* Al2In6Sb7As (space group Cm): PET-OMAD-S (machine-learned potential) longitudinal speed of sound in a polycrystal 3.675 km/s, transverse speed of sound in a polycrystal 1.980 km/s, elastic Debye temperature 206.8 K
* Cr3S4 (space group C2/m), (001) surface, slab thickness = 5.2 Å: PBE (remark: not the ground state) density of states within about 0.2 eV of the Fermi level 0.680 states/eV per atom, spin polarisation near the Fermi level 1.27 %, largest spin moment on one atom 1.960 μB
* Zn2Sn3O8 (space group P63mc), phosphorus-on-oxygen substitution (P_O) (next to 3 Sn), 1 in every 16 substituted: PBEsol computed gap between filled and empty levels 0.000 eV
* chalcopyrite copper indium disulfide (space group I-42d), silicon-on-indium substitution (Si_In), Si doping level: 12.5%: RPBE computed widest gap near the Fermi level 0.294 eV, computed gap between filled and empty levels 0.000 eV; vs experiment: undoped CuInS2 (chalcopyrite, I-42d): band gap = 1.53 eV (300 K)
* palladium (space group Fm-3m), neutral oxygen interstitial (O_i), 27 atoms/cell: PBE (remark: doubtful) density of states within about 0.4 eV of the Fermi level 1.474 states/eV per atom
* Pb2ZrTiO6 (space group Pmm2), neutral O vacancy (next to 1 Zr), 30-atom cell, from the pure elements: r2SCAN (remark: doubtful: it includes the strain energy of another functional's geometry) formation energy 5.51 eV
* HfPdSi (space group Pnma), (010) surface, slab thickness = 9.7 Å: PBE surface energy 2.25 J/m2
* Heusler LiAg2Sn, (110) surface, slab thickness = 6.9 Å: PBE (remark: doubtful: it includes the strain energy of another functional's geometry) surface energy 0.63 J/m2